Simulation summary

rev-vdW-DF2 gives Al(N(CH3)2)Br2 adsorbed on Al-terminated Al3Ta(110) a C-N bond length within the adsorbate of 1.48 Å.
rev-vdW-DF2 predicts that CH3C(CH)N adsorbed on Si-terminated hexagonal MoSi2(10-11) has a C-N bond length within the adsorbate of 1.36 Å.